{"formula": "amorphous InGaZnO4 (cooled at 3 K/ps)", "case": "In atom (bonded to 6 O; 2.83 Å from the defect) at an O vacancy holding two H (charge +2; as one H on metal and a hydroxyl; the missing O was bonded to 1 In, 1 Ga and 2 Zn; nearest metals Ga at 1.9 Å, Zn at 2.1 Å, Zn at 2.5 Å, In at 2.6 Å and Ga at 3.5 Å)", "xc": "r2SCAN", "remark": "such values missed their lab check, which had only other elements; a learned potential made the glass; includes a lasting rearrangement of the glass", "quadrupole coupling C_Q of ¹¹⁵In [MHz]": 98, "field-gradient asymmetry η": 0.64}